Simulation summary

Ta4Au (I4/m) by MACE-MPA-0 (machine-learned potential) → volume 17.9 Å³/atom